Crystal; Space group; Theory; Electronic DOS in a window of about ±0.2 eV centered on the Fermi energy [states/eV per atom]
AlBNP; P3m1, #156; revTPSS; 0.124